LaNiC2 in Amm2 by revPBE => atomic volume 14.2 Å^3/atom